First-principles data

Calculations on K4SnO3 in Pbca, #61 with DFT (r2SCAN) yield a minimum Sn–O interatomic distance of 2.05 Å and a minimum K–O interatomic distance of 2.62 Å.
With DFT (r2SCAN), we obtain for Ca3Mg4 in I4/mmm, #139 a shortest Mg–Mg bond length of 3.09 Å and a minimum Ca–Mg interatomic distance of 3.46 Å.
With DFT (r2SCAN), we obtain for Fr2RbPdF6 in I4/mmm, #139 a minimum Pd–F interatomic distance of 1.97 Å, a minimum Rb–F interatomic distance of 2.67 Å and a minimum Fr–F interatomic distance of 3.28 Å.
With r2SCAN+rVV10, we obtain for C5H9N3 in P21/c, #14 a minimum H–N interatomic distance of 1.04 Å, a minimum C–H interatomic distance of 1.09 Å and a minimum C–N interatomic distance of 1.30 Å.
With DFT (r2SCAN), we obtain for NiAs-type iron mononitride in P63/mmc, #194 a minimum Fe–N interatomic distance of 2.06 Å.
Calculations on SrGe2S5 in Fd-3m with r2SCAN+rVV10 yield a minimum Ge–S interatomic distance of 2.14 Å and a minimum Sr–S interatomic distance of 3.16 Å.
With DFT (r2SCAN), we obtain for ZrV2B6 in P6/mmm a shortest B–B bond length of 1.69 Å, a minimum V–B interatomic distance of 2.39 Å and a minimum Zr–B interatomic distance of 2.43 Å.
Calculations on VMnFeIr in F-43m, #216 with DFT (r2SCAN) yield a minimum Mn–Fe interatomic distance of 2.57 Å, a minimum V–Fe interatomic distance of 2.57 Å and a minimum V–Ir interatomic distance of 2.57 Å.
With r2SCAN+rVV10, we obtain for Rb2MgPo2 in Ibam, #72 a minimum Mg–Po interatomic distance of 2.89 Å and a minimum Rb–Po interatomic distance of 3.72 Å.
Calculations on La4Pd3Bi8 in P-4m2 with r2SCAN+rVV10 yield a minimum Pd–Bi interatomic distance of 2.73 Å, a minimum La–Pd interatomic distance of 3.23 Å and a shortest Bi–Bi bond length of 3.29 Å.
Calculations on Sr11In7 in Fm-3m with DFT (r2SCAN) yield a shortest In–In bond length of 3.02 Å, a minimum Sr–In interatomic distance of 3.43 Å and a shortest Sr–Sr bond length of 4.00 Å.
Calculations on CsTl2AcCl6 in R3, #146 with r2SCAN+rVV10 yield a minimum Ac–Cl interatomic distance of 2.88 Å, a minimum Tl–Cl interatomic distance of 3.12 Å and a minimum Cs–Cl interatomic distance of 3.35 Å.